When the nearest metal to an H on metal at an O vacancy holding two H (charge 0) in low-density non-crystalline InGaZnO₄ (mass density 5.24 g/cm³) is calculated with LAK on r²SCAN geometries (remark: such values missed their lab check; a learned potential made the glass; some sites include a lasting rearrangement of the glass), the mean absolute ⁷¹Ga NQCC (C_Q) across 8 sites where that atom is Ga is 17.7 MHz, the absolute ⁷¹Ga C_Q (lowest of 8 sites where that metal is Ga) is 12.4 MHz, the upper end of the range of unsigned ⁷¹Ga quadrupole couplings C_Q at 8 such gallium sites is 26.5 MHz and the 1σ spread in the absolute ⁷¹Ga quadrupole coupling constant C_Q across 8 sites where the atom is Ga is 5.1 MHz.